Calculated properties

- InBNP (P3m1): hybrid DFT (HSE06) theoretical smallest direct gap 0.720 eV